Simulation summary

PBEsol ΔSCF on r²SCAN+rVV10 geometries gives a C atom (bonded to 3 H and Al, and to Ni of the surface; C-Al 2.08 Å, C-surface Ni 2.20 Å) of intact adsorbed AlMe3 on bare NiSi(010), in the setting Pnma, whose b is the shortest axis (coverage 0.89 per nm²) (remark: its lab check passed, but had no case like this; the thin slab distorts; the surface is metastable, as it has a lower form; at best metastable, as a reacted form is lower) a core-level C 1s binding energy (from the Fermi level, calibrated to one measured line) of 283.68 eV.
LDA predicts that the perovskite compound SrTiO3 (Imma phase under -3% (110) epitaxial strain) (remark: not checked against measurements) has a strain energy relative to the stress-free cell of 116.1 meV per formula unit and a mean in-plane stress (positive if tensile) of -11.7 GPa.
r²SCAN on r²SCAN+rVV10 geometries predicts that a W atom (in C2H5F4W; bonded to 4 F and C, and to O of the surface) of the adsorbed product of the step O-WF5* + BEt3 → O-WEtF4* + BEt2F (earlier: WF6 binds at O-H and loses F as HF) on hydroxylated α-cristobalite SiO2(101) (single silanols, 4.9 OH/nm²) (adsorbed at an areal density of 0.61/nm²) (remark: the product may have lower forms; less sure, as electrons probably drifted into a level that the hole pulls down) has a Bader charge of W (with the core hole, counting its charge) of 2.87 e and an adsorbate's gain of Bader electrons with the core hole (which overstates the charge transfer) of 0.36.
r²SCAN predicts that one Cl atom replacing one O atom in a-InGaZnO4 at a reduced density of 4.75 g/cm³ (site-averaged, E_F at the CBM, relative to ½Cl2 and ½O2) (remark: a learned potential made the glass; not checked against measurements; some of its traps are shallow in r2SCAN, and may ionise in a larger cell) has a formation energy (charge -1) of 1.85 eV.